DFT results

Crystal  Theory  Remark  Hole barrier [eV]
Sr₃Ta/Al₂O₃ interface  r²SCAN with HSE06 band edges  a learned potential made the glass; doubtful  4.97
MoPt on amorphous HfSiO4  r²SCAN with HSE06 band edges  a learned potential made the glass; doubtful  4.18
Tc₃Ru/HfO₂ interface  r²SCAN with HSE06 band edges  a learned potential made the glass; doubtful  3.70
Bi₂Se₃(0001) (R3̄m) covered by CuS(0001) (P6₃/mmc)  r²SCAN+rVV10 with HSE06 band edges  this method failed a lab check: a barrier's change between two metals on one substrate  1.05
Al₃Co/Al₂O₃ interface  r²SCAN with HSE06 band edges  a learned potential made the glass; doubtful  4.66
amorphous Er0.5Zn0.5O0.91N0.23 on GaN  r²SCAN with hybrid band edges  a learned potential made the glass; 4f levels left out  -0.154
Os₃Pt/SiO₂ interface  r²SCAN with HSE06 band edges  a learned potential made the glass; doubtful  4.49
NbTa/HfO₂ interface  r²SCAN with HSE06 band edges  a learned potential made the glass; doubtful  4.15
Hf₃Sn/ZrO₂ interface  r²SCAN with HSE06 band edges  a learned potential made the glass; doubtful  4.19
amorphous Al0.5Ti0.5O1.07N0.46 on GaN  r²SCAN with hybrid band edges  a learned potential made the glass  0.315
Hf₀.₈Ba₀.₂O₁.₁N₀.₄₇ on top of GaN  r²SCAN with hybrid band edges  a learned potential made the glass  -0.259
Bi₂Se₃(0001) (R3̄m) covered by Al(111) (Fm3̄m)  r²SCAN+rVV10 with HSE06 band edges  this method failed a lab check: a barrier's change between two metals on one substrate  1.20